monoclinic As3 Rh1 Si3 (Cm) by r²SCAN+rVV10 => total magnetic moment per atom 0.00 Bohr magnetons per atom
orthorhombic Ce1 O6 Th2 (Immm) by r²SCAN => total magnetic moment per atom 0.00 Bohr magnetons per atom